First-principles data

tetragonal Ca₂SO (P4/mmm, #123) was studied in PBEsol (remark: doubtful: the cell and its end members may not have kept one structure), where its excess enthalpy over a mechanical mixture of Fm-3m CaS and Fm-3m CaO equals 277.8 meV per atom.